First-principles data

* interstitial hydrogen near the interface between amorphous Hf0.5Zr0.5O2 and the underlying amorphous SiO2, 4.5 Å deep in the amorphous Hf0.5Zr0.5O2 measured from interface #1, number of bonds: 1 to O for charge +2 e, 1 to Hf and 1 to Zr for charge -2 e: hybrid DFT (HSE06) (remark: one site in one model; a metastable level; the glass itself may hold the carrier; the H stays a proton, with its electrons on the stack's own atoms; this method missed its lab check) trap energy ET − EV for the +1/0 transition, with respect to the a-Hf0.5Zr0.5O2 valence band 5.27 eV, Ec − E(+1/0), amorphous Hf0.5Zr0.5O2 0.04 eV, trap energy ET − EV for the +1/0 transition, with respect to the a-SiO2 valence band 5.98 eV, Ec − E(+1/0), amorphous SiO2 1.50 eV